Task: estimate the PET-OMAD-S (machine-learned potential) result for CdTl4P4S [R3m].
Answer: Hill shear modulus 27.03 GPa, Young's modulus (Voigt–Reuss–Hill average) 69.10 GPa, elastic constant C11 96.70 GPa, elastic constant C12 33.92 GPa, elastic constant C13 26.43 GPa and elastic constant C33 100.7 GPa

Q: What does LDA give for tetragonal BeAg2TiS4 [I-42m]?
A: The Hill shear modulus is 13.76 GPa, the Young's modulus (Voigt–Reuss–Hill average) is 39.16 GPa, the elastic constant C11 is 102.6 GPa, the elastic constant C12 is 79.80 GPa and the elastic constant C13 is 74.76 GPa.

Q: What does LDA give for rhombohedral TlScTe2 [R3m]?
A: The Hill shear modulus is 22.66 GPa, the Young's modulus (Voigt–Reuss–Hill average) is 57.74 GPa, the elastic constant C11 is 65.88 GPa, the elastic constant C12 is 25.34 GPa, the elastic constant C13 is 30.33 GPa and the elastic constant C33 is 82.48 GPa.

Task: estimate the PET-OMat-S (machine-learned potential) result for rhombohedral LaNiZnAl [R3m].
Answer: Hill shear modulus 28.76 GPa, Young's modulus (Voigt–Reuss–Hill average) 76.04 GPa, elastic constant C11 125.8 GPa, elastic constant C12 61.68 GPa, elastic constant C13 50.28 GPa and elastic constant C33 83.18 GPa

Q: What does MACE-MPA-0 (machine-learned potential) give for tetragonal MgTi2Zn [P4mm] (remark: doubtful: it relaxed to a cell whose proportions differ from the given one's by over 8%)?
A: The Hill shear modulus is 36.72 GPa, the Young's modulus (Voigt–Reuss–Hill average) is 95.57 GPa, the elastic constant C11 is 153.7 GPa, the elastic constant C12 is 25.53 GPa, the elastic constant C13 is 69.54 GPa and the elastic constant C33 is 89.68 GPa.

Q: What does PBEsol give for rhombohedral PdMnO2 [R-3m] (remark: doubtful)?
A: The Hill shear modulus is 75.28 GPa, the Young's modulus (Voigt–Reuss–Hill average) is 200.3 GPa, the elastic constant C11 is 270.7 GPa, the elastic constant C12 is 112.9 GPa, the elastic constant C13 is 144.9 GPa and the elastic constant C33 is 513.4 GPa.

Task: estimate the PET-OMAD-S (machine-learned potential) result for HfPdSi [Pnma].
Answer: Hill shear modulus 90.00 GPa, Young's modulus (Voigt–Reuss–Hill average) 228.5 GPa, Poisson's ratio (Voigt–Reuss–Hill average) 0.270, polycrystalline P-wave velocity 5.096 km s⁻¹, transverse sound velocity vt of the polycrystalline aggregate 2.862 km s⁻¹ and Debye temperature ΘD from the average sound velocity 378.1 K

Task: estimate the PBEsol result for hexagonal BaO (barium monoxide) [P6_3/mmc] (hexagonal wurtzite as starting point).
Answer: Hill shear modulus 14.55 GPa, Young's modulus (Voigt–Reuss–Hill average) 40.52 GPa, total energy with respect to the NaCl-type structure 28.22 meV atom⁻¹ and Poisson's ratio (Voigt–Reuss–Hill average) 0.392
Experiment gives BaO (rock salt, Fm-3m) a shear modulus of 35.37 GPa (298 K, adiabatic, Hill average of single-crystal constants, ultrasonic pulse) and a Poisson's ratio of 0.256 (single crystal, 298 K, Hill average from single-crystal constants, ultrasonic pulse).

Q: What does PET-OMAD-S (machine-learned potential) give for cubic Ba2AuBi [Fm-3m]?
A: The Hill shear modulus is 14.85 GPa, the Young's modulus (Voigt–Reuss–Hill average) is 38.66 GPa, the elastic constant C11 is 61.77 GPa, the elastic constant C12 is 17.89 GPa, the elastic constant C44 is 11.38 GPa and the Poisson's ratio (Voigt–Reuss–Hill average) is 0.302.

Task: estimate the SevenNet-l3i5 (machine-learned potential) result for tetragonal Rb5AgSOTe [P4mm].
Answer: Hill shear modulus 2.76 GPa, Young's modulus (Voigt–Reuss–Hill average) 7.79 GPa, elastic constant C11 23.44 GPa, elastic constant C12 6.47 GPa, elastic constant C13 11.48 GPa and elastic constant C33 28.00 GPa

Task: estimate the PBEsol result for monoclinic TaNbAsP [Cm].
Answer: Hill shear modulus 106.7 GPa, Young's modulus (Voigt–Reuss–Hill average) 270.9 GPa, highest phonon frequency at q = 0 for the cell used in the calculation 399.6 cm^-1, Nb2AsP–Ta2AsP mixing energy (Cm endmembers as reference) 0.828 meV atom⁻¹, Poisson's ratio (Voigt–Reuss–Hill average) 0.269 and polycrystalline P-wave velocity 5.909 km s⁻¹

Task: estimate the PET-OMAD-S (machine-learned potential) result for L12 yttrium trialuminide [Pm-3m].
Answer: Hill shear modulus 61.18 GPa, Young's modulus (Voigt–Reuss–Hill average) 146.1 GPa, elastic constant C11 154.9 GPa, elastic constant C12 41.93 GPa, elastic constant C44 64.52 GPa and Poisson's ratio (Voigt–Reuss–Hill average) 0.194

Task: estimate the PET-OMat-S (machine-learned potential) result for orthorhombic Nb3VSn2 [Amm2].
Answer: Hill shear modulus 70.04 GPa, Young's modulus (Voigt–Reuss–Hill average) 181.0 GPa, Poisson's ratio (Voigt–Reuss–Hill average) 0.292, polycrystalline P-wave velocity 5.327 km s⁻¹, transverse sound velocity vt of the polycrystalline aggregate 2.886 km s⁻¹ and Debye temperature ΘD from the average sound velocity 361.5 K

Q: What does MACE-MPA-0 (machine-learned potential) give for RbB3S5 [P1]?
A: The Hill shear modulus is 10.96 GPa, the Young's modulus (Voigt–Reuss–Hill average) is 28.36 GPa, the Poisson's ratio (Voigt–Reuss–Hill average) is 0.294, the polycrystalline P-wave velocity is 4.064 km s⁻¹, the transverse sound velocity vt of the polycrystalline aggregate is 2.196 km s⁻¹ and the Debye temperature ΘD from the average sound velocity is 258.2 K.

Task: estimate the rVV10 result for trigonal In2Ga2S3Te [P3m1].
Answer: Hill shear modulus 15.31 GPa, Young's modulus (Voigt–Reuss–Hill average) 39.37 GPa, elastic constant C11 71.99 GPa, elastic constant C12 22.77 GPa and elastic constant C13 14.62 GPa

Q: What does SevenNet-0 (machine-learned potential) give for orthorhombic As2ZrO5 [Cmc2_1]?
A: The Hill shear modulus is 13.93 GPa, the Young's modulus (Voigt–Reuss–Hill average) is 35.74 GPa, the Poisson's ratio (Voigt–Reuss–Hill average) is 0.283, the polycrystalline P-wave velocity is 3.309 km s⁻¹, the transverse sound velocity vt of the polycrystalline aggregate is 1.821 km s⁻¹ and the Debye temperature ΘD from the average sound velocity is 240.5 K.